Computed values

zinc-blende Si0.5Ge0.5 was studied in r2SCAN+SOC, where its calculated minimum direct energy gap equals 2.053 eV.
ordered InP0.5As0.5 (P3m1) (+2% biaxial strain in the (0001) plane) was studied in DFT-PBEsol (remark: doubtful: the gap is so narrow that the bands may be crossed or inverted), where its calculated minimum direct energy gap equals 0.075 eV.
Within HSE06@PBE, zirconium tetrachloride (P2/c) (-0.75% biaxial strain in the (010) plane) is found to have a calculated minimum direct energy gap of 5.204 eV.
ordered Sn0.625Ge0.375O (Cm) (at 1.5 GPa) was studied in rev-vdW-DF2, where its calculated minimum direct energy gap equals 1.736 eV.
ordered Ge0.5Si0.5S2 (I-4) (+2% biaxial strain in the (001) plane) was studied in DFT-PBEsol, where its calculated minimum direct energy gap equals 2.592 eV.
Within DFT-PBEsol, SnWO5 (Cc) (-2% uniaxial strain along [010]) is found to have a calculated minimum direct energy gap of 1.679 eV.
mercuric sulfate (F-43m) (at 6 GPa) was studied in HSE06@PBE, where its calculated minimum direct energy gap equals 4.664 eV.
CsRbCl2 (P-3m1) was studied in PBE0, where its calculated minimum direct energy gap equals 6.984 eV.
GaInO3 (R-3) (+0.5% biaxial strain in the (0001) plane) was studied in HSE06@PBE, where its calculated minimum direct energy gap equals 3.435 eV. Measurements on unstrained GaInO3 (β-Ga2O3 type, C2/m) find a band gap of 3.3 eV (approximate).
Within HSE06@PBE, ordered Hf0.75Zr0.25Se2 (Pmm2) is found to have a calculated minimum direct energy gap of 1.094 eV.
ordered MoS0.25Se0.25Te1.5 (Pm) (-1% uniaxial strain along [010]) was studied in GLLB-SC, where its calculated minimum direct energy gap equals 0.872 eV.
Within PBE0@PBE, ordered GeS0.75Se1.25 (C2) is found to have a calculated minimum direct energy gap of 3.503 eV.